With PBE+D3(BJ), we obtain for a 2D slab of skippenite (Bi₂Se₂Te) (2 layers) a cleavage energy E_cl of 0.43 J m-2.

With DFT-r2SCAN, we obtain for the (112̄0) face of ordered Mg₀.₅Hg₀.₅Se (R3m, no. 160) (6.4 Å film) an electron affinity of 4.10 eV.

Calculations on a neutral Al-site vacancy in ordered Al₀.₅Ga₀.₅P (P4̄m2, no. 115) (32-atom cell, from the pure elements) with DFT-PBEsol yield an energy of formation of 4.97 eV.

Calculations on the (001) surface of ZnSnO3 (C2/m) (12.0 Å film) with DFT-PBE yield a mean nearest-neighbour distance of 1.974 angstrom, a height difference between the highest and lowest nuclei in the film of 10.74 angstrom and a minimum distance between any two atoms of 1.896 angstrom.

Calculations on the (001) surface of FeSi-type OsSi (P213) (4.8 Å film) with vdW-DF2 yield a vacuum work function of 5.01 eV.

Calculations on Ru₃Co (C2/m, no. 12) with DFT-PBEsol yield an E_form of 0.07 eV per atom.

With PET-OMAD-S+D3(BJ) (machine-learned potential), we obtain for the (110) face of niobium monophosphide (I4₁md, no. 109) (4.7 Å film) a surface energy γ of 3.06 J m-2.

Calculations on beta-manganese(II) pyrovanadate (C2/m, no. 12) with DFT-PBE (remark: not the ground state) yield a compression modulus of 100 GPa.